Simulation summary

SrCa2ZnF8 (P2/m)
functional: HSE06
computed smallest direct gap: 7.86 eV
computed E_gap with SO coupling: 7.75 eV

Tl2Hg3F8 (C2/m)
functional: HSE06
computed smallest direct gap: 3.01 eV
computed E_gap with SO coupling: 2.89 eV
computed minimum vertical band gap in the presence of SOC: 2.99 eV